According to r²SCAN+D3(BJ), 4H-SiC has an energy relative to the R3m phase of 0.10 meV/atom.
According to LDA, TaAlO<sub>4</sub> (No. 65) (at a pressure of 9 GPa) has a wavenumber of the lowest-lying optical phonon at the Brillouin zone centre (negative if imaginary) of 114.9 1/cm.